{"formula": "Mn₂VO₅", "sg": "Pnma", "xc": "r²SCAN+U, with HSE06's ε∞", "highest zone-centre vibrational frequency including the LO shift [1/cm]": 965, "Δn(0)": 0.3}
{"formula": "In4Se3S", "sg": "Cm", "case": "temperature: 300, bands: hse06, carriers: electrons, doping: 19", "xc": "AMSET without the carriers' screening of phonons (r²SCAN's bands fitted to HSE06's, with spin-orbit coupling)", "thermoelectric power from AMSET for 10¹⁹ electrons/cm³ at 300 K [μV K⁻¹]": -97, "maximum n-type power factor at 300 K (AMSET) [μW/(cm K²)]": 3.7, "n-type PF_max at 300 K (AMSET, best axis) [μW/(cm K²)]": 4.1, "AMSET n-type PF_best/PF_worst at 300 K and the optimal doping for the best axis": 1.2, "peak dimensionless figure of merit for electron carriers at 300 K with an assumed phonon thermal conductivity κph": 0.10}
{"formula": "Y₅Ru₂O₁₂", "sg": "C2/m", "xc": "r²SCAN", "ρ_calc [g/cc]": 5.60, "decomposition energy (negative if stable) [meV atom⁻¹]": -27, "atomisation energy per atom [eV/atom]": 6.55}
{"formula": "CaCu5-type SrCu5", "sg": "P6/mmm", "case": "(20-21) surface", "xc": "r²SCAN", "specific surface energy [J m-2]": 1.1}